Computed values

Within LAK on r2SCAN geometries, an O atom (bonded to 3 In; 3.14 Å from the defect) at an O vacancy (charge +2; the missing O was bonded to 2 In and 2 Zn; nearest metals In at 2.1 Å, In at 2.2 Å, Zn at 2.4 Å, Zn at 2.7 Å and Zn at 3.3 Å) in amorphous ternary oxide containing indium and zinc in a mole ratio of 1 to 1 (remark: such values missed their lab check; a learned potential made the glass; the sign means little, as η is near 1) is found to have a quadrupole coupling C_Q of ¹⁷O of 3.28 MHz.
The reaction Co(CH3)* + F* → Co vacancy + CoF(CH3)(g) at a top Co atom (originally bonded to 5 F) on CoF2(110) (1.25 nm² cell) was studied in rev-vdW-DF2//r2SCAN+rVV10 (remark: not checked against measurements; its electronic state is in doubt), where its desorption energy of the etch product equals 2.72 eV.
a Si vacancy with added 4 H near the interface of SiO2 on the polar faces of 4H-SiC (depth 0.7 Å in the 4H-SiC, SiO2 on Si-face (0001), interface 1) was studied in TASK (remark: one site in one model; one charge is only metastable; the defect moves or rebonds away from this site; includes a wider rearrangement of the stack; its depth differs with its charge; a broken-symmetry spin state; the same calculation in HSE06 missed its lab check), where its transition level above valence band of 4H-SiC (+3/+2) equals -2.47 eV.
Within harmonic transition-state theory on optB88-vdW//rev-vdW-DF2, the reaction AlI3* + NiCl2* → AlClI3* + NiCl* on the Al-terminated NiAl(100) surface (remark: the same calculation in rev-vdW-DF2 missed its lab check on barriers; an adsorbate has partly split; close to its periodic image, so may depend on the cell's size; further bonds break past the saddle) is found to have a log10 of the backward rate constant in s⁻¹ (300 °C, per site at unit coverages) of 5.9.